amorphous In-Ga-O with In:Ga = 2:1, O atom (bonded to 1 In and 2 Ga; 3.30 Å from the defect) at an O vacancy holding two H (charge +2; as one H on metal and a hydroxyl; the missing O was bonded to 4 In; nearest metals In at 2.1 Å, In at 2.2 Å, In at 2.3 Å, In at 2.6 Å and In at 3.6 Å)
functional: LAK on r2SCAN geometries
remark: such values missed their lab check; a learned potential made the glass
¹⁷O C_Q: 4.59 MHz

amorphous InGaZnO4, O atom (bonded to 2 Ga and 1 Zn; 3.28 Å from the defect) at an O vacancy holding one H (charge -1; as H on metal; the missing O was bonded to 1 Ga and 2 Zn; nearest metals Ga at 1.8 Å, Zn at 2.1 Å, In at 2.5 Å, Zn at 3.0 Å and Zn at 3.4 Å)
functional: r²SCAN
remark: such values missed their lab check; a learned potential made the glass; metals trap two of the electrons, and in HSE06 such forms are almost never as stable as charge +1; includes a lasting rearrangement of the glass
¹⁷O C_Q: 4.75 MHz
electric-field-gradient (EFG) asymmetry η: 0.67

amorphous multicomponent oxide with In, Ga and Zn cations in a mole ratio of 5:1:3, O atom (bonded to 4 Zn; 2.81 Å from the defect) at an O vacancy holding one H (charge +1; as H on metal; the missing O was bonded to 2 In and 2 Zn; nearest metals Zn at 1.7 Å, In at 2.5 Å, In at 2.7 Å, Zn at 2.8 Å and Ga at 3.1 Å)
functional: HSE06 on r2SCAN geometries
remark: such values missed their lab check; a learned potential made the glass; includes a lasting rearrangement of the glass
¹⁷O C_Q: 2.45 MHz

amorphous In-Ga-Zn oxide (In:Ga:Zn = 1:3:2), O atom (bonded to 1 In and 2 Ga; to 1 In, 2 Ga and 1 Zn without the defect; 2.74 Å from the defect) at interstitial H (charge -1; as H on metal; nearest metals Ga at 1.6 Å, Ga at 2.4 Å, Zn at 2.4 Å, Ga at 2.8 Å and Zn at 2.9 Å)
functional: r²SCAN
remark: such values missed their lab check; a learned potential made the glass; usually not the lowest form at this charge; includes a lasting rearrangement of the glass
¹⁷O C_Q: 4.38 MHz
electric-field-gradient (EFG) asymmetry η: 0.50

amorphous In-Ga-Zn oxide (In:Ga:Zn = 10:1:1), O atom (of a hydroxyl; neighbours In at 2.24 Å (which has 5 O), In at 2.29 Å (6 O), In at 2.34 Å (6 O); H at 0.974 Å; 0.97 Å from the defect) at interstitial H (charge +1; as a hydroxyl; nearest metals In at 2.6 Å, In at 2.7 Å, In at 2.8 Å, Ga at 3.0 Å and In at 3.2 Å)
functional: LAK on r2SCAN geometries
remark: such values missed their lab check; a learned potential made the glass
¹⁷O C_Q: -6.30 MHz
electric-field-gradient (EFG) asymmetry η: 0.41

amorphous multicomponent oxide with In, Ga and Zn cations in a mole ratio of 4:1:1, O atom (bonded to 3 In and 1 Ga at 2.07 to 2.22 Å), defect-free, quenched sample 2
functional: HSE06 on r2SCAN geometries
remark: such values missed their lab check; a learned potential made the glass
¹⁷O C_Q: -2.06 MHz

amorphous Ga-Zn oxide (Ga:Zn = 1:1), O atom (bonded to 1 Ga and 3 Zn; 3.00 Å from the defect) at interstitial H (charge +1; as a hydroxyl; nearest metals Zn at 2.3 Å, Zn at 2.4 Å, Zn at 2.5 Å, Zn at 2.8 Å and Zn at 3.2 Å)
functional: LAK on r2SCAN geometries
remark: such values missed their lab check; a learned potential made the glass
¹⁷O C_Q: 3.29 MHz

amorphous In2O3, O atom (neighbours In at 2.16 Å (which has 5 O), In at 2.19 Å (5 O), In at 2.24 Å (5 O); 2.52 Å from the defect) at an O vacancy holding one H (charge -1; as H on metal; the missing O was bonded to 3 In; nearest metals In at 1.4 Å, In at 1.9 Å, In at 2.3 Å, In at 3.1 Å and In at 3.8 Å)
functional: r²SCAN
remark: such values missed their lab check; a learned potential made the glass; metals trap two of the electrons, and in HSE06 such forms are almost never as stable as charge +1
¹⁷O C_Q: 4.33 MHz
electric-field-gradient (EFG) asymmetry η: 0.60

amorphous multicomponent oxide with In, Ga and Zn cations in a mole ratio of 4:2:3, O atom (bonded to 1 In, 1 Ga and 2 Zn at 1.86 to 2.24 Å), defect-free, quenched sample 2
functional: LAK on r2SCAN geometries
remark: such values missed their lab check; a learned potential made the glass
¹⁷O C_Q: 3.38 MHz

amorphous multicomponent oxide with In, Ga and Zn cations in a mole ratio of 2:1:3, O atom (bonded to 2 In and 1 Zn; 2.83 Å from the defect) at an O vacancy holding one H (charge +1; as H on metal; the missing O was bonded to 2 In and 1 Zn; nearest metals Zn at 1.8 Å, In at 2.0 Å, In at 2.3 Å, In at 3.3 Å and Zn at 3.5 Å)
functional: LAK on r2SCAN geometries
remark: such values missed their lab check; a learned potential made the glass
¹⁷O C_Q: 4.99 MHz

amorphous Ga-Zn-O with Ga:Zn = 1:2, O atom (bonded to 1 Ga and 3 Zn at 1.88 to 2.05 Å), defect-free, quenched sample 2
functional: r2SCAN with semicore states
remark: such values missed their lab check; a learned potential made the glass; the sign means little, as η is near 1
¹⁷O C_Q: 2.26 MHz